First-principles data

formula  symmetry  theory  result  expt.
ε-Hf₃N₂  -  r2SCAN, from the Fermi surface  average plasma frequency ω_p 3.56 eV  -
Ni₂Lu₃Ge₃  Cmcm, orthorhombic  DFT (r2SCAN)  magnetic moment 0.00 μ_B/atom  -
NbNS  Pmmn  r2SCAN+D4  theoretical density 4.41 g/cm^3  -
TiBaO₃  Cmc2₁, orthorhombic  hybrid DFT (HSE06)  computed smallest direct band-gap energy E_g,dir 3.54 eV  TiBaO3 (P4mm): smallest direct gap = 3.05 eV (298 K, optical absorption)
K₃Na₃NO₂Br₅  P1̄, triclinic  DFT (r2SCAN)  magnetic moment 0.00 μ_B/atom  -
PbZnKRb  P2₁/m, monoclinic  r2SCAN+rVV10  magnetic moment 0.00 μ_B/atom  -
PN₂H  Cc, monoclinic  DD-RSH-CAM  computed DD-RSH-CAM direct–fundamental gap difference E_g,dir − E_g 0.52 eV  -
NH₄OF₅  C2, monoclinic  BSE on r2SCAN  N K-edge linear dichroism 26.279 Mb; BSE core-exciton binding energy of the first N K-edge peak 8.5 eV  -